Computed values

crystal & space group & case & method & remark & result & observed \\
\hline
Hf$_{3}$Si$_{2}$ & P4/mbm & - & SevenNet-l3i5 (machine-learned potential) & - & Voigt–Reuss–Hill shear modulus 68.12 GPa; Hill Young's modulus E$_{H}$ 175.9 GPa; c$_{11}$ 232.3 GPa; c$_{12}$ 103.7 GPa; c$_{13}$ 101.1 GPa; c$_{33}$ 192.3 GPa & - \\
Sn$_{2}$SiGeO$_{8}$ & I-4m2 & - & SevenNet-l3i5+D3(BJ) (machine-learned potential) & - & Voigt–Reuss–Hill shear modulus 83.56 GPa; Hill Young's modulus E$_{H}$ 218.8 GPa; c$_{11}$ 336.0 GPa; c$_{12}$ 70.85 GPa; c$_{13}$ 130.3 GPa; c$_{33}$ 407.4 GPa & - \\
C20H10I8O4 & P-1 & - & rVV10 & - & Voigt–Reuss–Hill shear modulus 5.32 GPa; Hill Young's modulus E$_{H}$ 14.30 GPa; isotropic Poisson ratio (VRH) 0.344; polycrystalline longitudinal elastic wave velocity v$_{l}$ 2.618 km s⁻¹; aggregate shear-wave velocity V$_{S}$ 1.277 km s⁻¹ & - \\
SrO4 & P2/m & - & PBEsol & - & Voigt–Reuss–Hill shear modulus 13.94 GPa; Hill Young's modulus E$_{H}$ 37.67 GPa; isotropic Poisson ratio (VRH) 0.351; polycrystalline longitudinal elastic wave velocity v$_{l}$ 4.201 km s⁻¹; aggregate shear-wave velocity V$_{S}$ 2.012 km s⁻¹; θ$_{D}$ from elastic constants 275.5 K & - \\
Al$_{2}$NbB$_{4}$ & Immm & - & PET-MAD-S 1.6 (machine-learned potential) & - & Voigt–Reuss–Hill shear modulus 151.9 GPa; Hill Young's modulus E$_{H}$ 364.4 GPa; isotropic Poisson ratio (VRH) 0.199; polycrystalline longitudinal elastic wave velocity v$_{l}$ 9.144 km s⁻¹; aggregate shear-wave velocity V$_{S}$ 5.603 km s⁻¹; θ$_{D}$ from elastic constants 875.1 K & - \\
layered perovskite Rb$_{2}$MnF$_{4}$ & - & - & SevenNet-0 (machine-learned potential) & - & Voigt–Reuss–Hill shear modulus 17.68 GPa; Hill Young's modulus E$_{H}$ 45.20 GPa; c$_{11}$ 62.38 GPa; c$_{12}$ 17.05 GPa; c$_{13}$ 20.63 GPa; c$_{33}$ 64.65 GPa & - \\
Co$_{2}$PtNi & P4/mmm & - & PET-OMat-S (machine-learned potential) & - & Voigt–Reuss–Hill shear modulus 100.6 GPa; Hill Young's modulus E$_{H}$ 254.8 GPa; c$_{11}$ 269.6 GPa; c$_{12}$ 158.1 GPa; c$_{13}$ 128.1 GPa; c$_{33}$ 270.9 GPa & - \\
Sb$_{4}$Te$_{3}$ & R-3m & - & r²SCAN & - & Voigt–Reuss–Hill shear modulus 16.91 GPa; Hill Young's modulus E$_{H}$ 41.87 GPa; c$_{11}$ 74.48 GPa; c$_{12}$ 23.18 GPa; c$_{13}$ 19.18 GPa; c$_{33}$ 20.82 GPa & - \\
LuScGe$_{2}$O$_{7}$ & C2 & - & r²SCAN & - & Voigt–Reuss–Hill shear modulus 52.55 GPa; Hill Young's modulus E$_{H}$ 140.5 GPa; isotropic Poisson ratio (VRH) 0.337; polycrystalline longitudinal elastic wave velocity v$_{l}$ 6.211 km s⁻¹; aggregate shear-wave velocity V$_{S}$ 3.081 km s⁻¹ & - \\
In$_{2}$GaSbN$_{4}$ & Amm2 & - & PET-OMat-S (machine-learned potential) & - & Voigt–Reuss–Hill shear modulus 48.27 GPa; Hill Young's modulus E$_{H}$ 125.8 GPa; isotropic Poisson ratio (VRH) 0.303; polycrystalline longitudinal elastic wave velocity v$_{l}$ 5.124 km s⁻¹; aggregate shear-wave velocity V$_{S}$ 2.724 km s⁻¹; θ$_{D}$ from elastic constants 365.6 K & - \\
Ba$_{2}$CdSeO$_{6}$ & Fm-3m & - & LDA & - & Voigt–Reuss–Hill shear modulus 75.19 GPa; Hill Young's modulus E$_{H}$ 189.9 GPa; c$_{11}$ 242.4 GPa; c$_{12}$ 78.98 GPa; c$_{44}$ 71.14 GPa; isotropic Poisson ratio (VRH) 0.263 & - \\
ZrNb & Pmm2 & on the lattice of TaNb & PET-OMat-S (machine-learned potential) & - & Voigt–Reuss–Hill shear modulus 18.95 GPa; Hill Young's modulus E$_{H}$ 54.80 GPa; isotropic Poisson ratio (VRH) 0.446; polycrystalline longitudinal elastic wave velocity v$_{l}$ 4.812 km s⁻¹; aggregate shear-wave velocity V$_{S}$ 1.506 km s⁻¹; θ$_{D}$ from elastic constants 193.8 K & unstrained Nb0.5Zr0.5 (alloy, bcc, Im-3m): Debye temperature = 238 K (calorimetric) \\
BaMg$_{2}$LaCo & P4/mmm & - & SevenNet-l3i5 (machine-learned potential) & - & Voigt–Reuss–Hill shear modulus 10.54 GPa; Hill Young's modulus E$_{H}$ 28.61 GPa; c$_{11}$ 56.67 GPa; c$_{12}$ 10.49 GPa; c$_{13}$ 22.91 GPa; c$_{33}$ 86.02 GPa & - \\
Ba$_{2}$BiBr & R-3m & - & PBEsol+D3(BJ) & doubtful: it relaxed to a cell whose proportions differ from the given one's by over 8% & Voigt–Reuss–Hill shear modulus 13.67 GPa; Hill Young's modulus E$_{H}$ 34.58 GPa; c$_{11}$ 63.38 GPa; c$_{12}$ 19.57 GPa; c$_{13}$ 26.51 GPa & - \\
HfNb$_{3}$Pt$_{8}$ & Immm & - & SevenNet-l3i5 (machine-learned potential) & - & Voigt–Reuss–Hill shear modulus 46.22 GPa; Hill Young's modulus E$_{H}$ 129.7 GPa; isotropic Poisson ratio (VRH) 0.403; polycrystalline longitudinal elastic wave velocity v$_{l}$ 4.138 km s⁻¹; aggregate shear-wave velocity V$_{S}$ 1.668 km s⁻¹; θ$_{D}$ from elastic constants 219.5 K & - \\
Cs$_{2}$SnF$_{6}$ & Fm-3m & - & SevenNet-l3i5 (machine-learned potential) & - & Voigt–Reuss–Hill shear modulus 4.86 GPa; Hill Young's modulus E$_{H}$ 12.89 GPa; c$_{11}$ 19.00 GPa; c$_{12}$ 9.03 GPa; c$_{44}$ 4.78 GPa; isotropic Poisson ratio (VRH) 0.326 & - \\
Cs$_{4}$MgCdGe$_{2}$ & C2/m & - & PBEsol & - & Voigt–Reuss–Hill shear modulus 5.75 GPa; Hill Young's modulus E$_{H}$ 15.06 GPa; isotropic Poisson ratio (VRH) 0.310; polycrystalline longitudinal elastic wave velocity v$_{l}$ 2.221 km s⁻¹; aggregate shear-wave velocity V$_{S}$ 1.165 km s⁻¹ & - \\
Li2TiBr6 & P-31m & on the lattice of Li2HfBr6 & MACE-MPA-0+D3(BJ) (machine-learned potential) & - & Voigt–Reuss–Hill shear modulus 8.38 GPa; Hill Young's modulus E$_{H}$ 20.75 GPa; c$_{11}$ 38.61 GPa; c$_{12}$ 8.21 GPa; c$_{13}$ 1.32 GPa; c$_{33}$ 24.89 GPa & - \\
Hf2WSi2Ge & Cmmm & - & PET-MAD-S 1.6 (machine-learned potential) & - & Voigt–Reuss–Hill shear modulus 36.88 GPa; Hill Young's modulus E$_{H}$ 102.2 GPa; isotropic Poisson ratio (VRH) 0.385; polycrystalline longitudinal elastic wave velocity v$_{l}$ 4.187 km s⁻¹; aggregate shear-wave velocity V$_{S}$ 1.808 km s⁻¹; θ$_{D}$ from elastic constants 239.2 K & - \\
Al4PAsSb2 & Amm2 & at 1 GPa & PBEsol & - & Voigt–Reuss–Hill shear modulus 34.46 GPa; Hill Young's modulus E$_{H}$ 88.56 GPa; isotropic Poisson ratio (VRH) 0.285; polycrystalline longitudinal elastic wave velocity v$_{l}$ 5.483 km s⁻¹; aggregate shear-wave velocity V$_{S}$ 3.006 km s⁻¹ & - \\
rock-salt KH & - & - & PBEsol & - & Voigt–Reuss–Hill shear modulus 11.13 GPa; Hill Young's modulus E$_{H}$ 26.67 GPa; c$_{11}$ 31.88 GPa; c$_{12}$ 6.12 GPa; c$_{44}$ 10.10 GPa & - \\
Sr$_{3}$Ca$_{3}$Ge$_{10}$ & C2 & - & PET-OMat-S (machine-learned potential) & - & Voigt–Reuss–Hill shear modulus 23.14 GPa; Hill Young's modulus E$_{H}$ 58.25 GPa; isotropic Poisson ratio (VRH) 0.259; polycrystalline longitudinal elastic wave velocity v$_{l}$ 3.913 km s⁻¹; aggregate shear-wave velocity V$_{S}$ 2.232 km s⁻¹; θ$_{D}$ from elastic constants 253.3 K & - \\
LaAg$_{3}$O$_{4}$ & Pm-3n & - & SevenNet-0 (machine-learned potential) & - & Voigt–Reuss–Hill shear modulus 29.16 GPa; Hill Young's modulus E$_{H}$ 80.72 GPa; c$_{11}$ 174.3 GPa; c$_{12}$ 86.67 GPa; c$_{44}$ 22.09 GPa; isotropic Poisson ratio (VRH) 0.384 & - \\
LaTlSeTe & R3m & - & PET-OMat-S (machine-learned potential) & - & Voigt–Reuss–Hill shear modulus 15.87 GPa; Hill Young's modulus E$_{H}$ 40.17 GPa; c$_{11}$ 53.82 GPa; c$_{12}$ 17.07 GPa; c$_{13}$ 19.56 GPa; c$_{33}$ 39.10 GPa & - \\
PAt$_{3}$ & R-3 & on the lattice of AsAt3 & vdW-DF2 & - & Voigt–Reuss–Hill shear modulus 3.87 GPa; Hill Young's modulus E$_{H}$ 9.86 GPa; c$_{11}$ 12.70 GPa; c$_{12}$ 4.32 GPa; c$_{13}$ 4.76 GPa & - \\
WCoRu$_{3}$ & Cm & - & PET-OMat-S (machine-learned potential) & - & Voigt–Reuss–Hill shear modulus 139.8 GPa; Hill Young's modulus E$_{H}$ 357.1 GPa; isotropic Poisson ratio (VRH) 0.277; polycrystalline longitudinal elastic wave velocity v$_{l}$ 5.838 km s⁻¹; aggregate shear-wave velocity V$_{S}$ 3.243 km s⁻¹; θ$_{D}$ from elastic constants 450.1 K & - \\
Ti$_{6}$RhPd & Pm-3 & on the lattice of V6RhPd & r²SCAN & - & Voigt–Reuss–Hill shear modulus 47.30 GPa; Hill Young's modulus E$_{H}$ 134.2 GPa; c$_{11}$ 358.3 GPa; c$_{12}$ 231.7 GPa; c$_{44}$ 38.84 GPa; isotropic Poisson ratio (VRH) 0.418 & - \\
ZrPt2Cu & I4/mmm & - & SevenNet-0 (machine-learned potential) & - & Voigt–Reuss–Hill shear modulus 37.45 GPa; Hill Young's modulus E$_{H}$ 105.8 GPa; c$_{11}$ 224.1 GPa; c$_{12}$ 197.8 GPa; c$_{13}$ 173.8 GPa; c$_{33}$ 287.7 GPa & - \\
TaMoCo$_{3}$Ni$_{3}$ & Amm2 & - & PET-OMat-S (machine-learned potential) & - & Voigt–Reuss–Hill shear modulus 105.6 GPa; Hill Young's modulus E$_{H}$ 274.5 GPa; isotropic Poisson ratio (VRH) 0.300; polycrystalline longitudinal elastic wave velocity v$_{l}$ 5.787 km s⁻¹; aggregate shear-wave velocity V$_{S}$ 3.096 km s⁻¹; θ$_{D}$ from elastic constants 451.4 K & - \\
Rb$_{2}$VSeCl$_{5}$ & I4mm & - & PET-MAD-S 1.6 (machine-learned potential) & - & Voigt–Reuss–Hill shear modulus 9.82 GPa; Hill Young's modulus E$_{H}$ 24.80 GPa; c$_{11}$ 33.22 GPa; c$_{12}$ 9.74 GPa; c$_{13}$ 12.01 GPa; c$_{33}$ 23.81 GPa & - \\
Li4FeN2 & Immm & - & PBEsol & doubtful: this method may have relaxed the cell to another structure than the given one & Voigt–Reuss–Hill shear modulus 29.12 GPa; Hill Young's modulus E$_{H}$ 72.53 GPa & - \\
Zr$_{3}$S & P6$_{3}$22 & - & PBEsol & - & Voigt–Reuss–Hill shear modulus 41.02 GPa; Hill Young's modulus E$_{H}$ 110.5 GPa; c$_{11}$ 175.0 GPa; c$_{12}$ 88.70 GPa; c$_{13}$ 97.91 GPa; c$_{33}$ 162.1 GPa & - \\